monoclinic Lu3O3S3Y (Pm, #6)
functional: RPBE
calculated bandgap: 2.23 eV

PdSn, slab model of the (010) surface, slab thickness of about 8 Å
functional: GGA-PBE
mean density of states in a window of roughly ±0.2 eV centred on E_F: 0.449 states/eV per atom

tetragonal tungsten digermanide (I4/mmm, #139), Bi(Ge), 1 of 18 replaced
functional: GGA-PBEsol
substitution energy: 2.55 eV

orthorhombic CoMoSi (Pnma, #62)
functional: GGA-PBE
K_0: 243 GPa